Computed values

zincblende BP, interstitial aluminum atom (Alᵢ), charge state +3
functional: GGA-PBEsol
remark: from a small supercell, whose images affect the defect strongly
interatomic separation r(Al-B) for the 4 B atoms closest to Al: 2.05 Å
harmonic aluminum–boron stretch constant for the 4 closest boron atoms: 8.7 eV/Å²
interatomic separation r(Al-P) for the 6 P atoms closest to Al: 2.38 Å
harmonic aluminum–phosphorus stretch constant for the 6 closest phosphorus atoms: 6.6 eV/Å²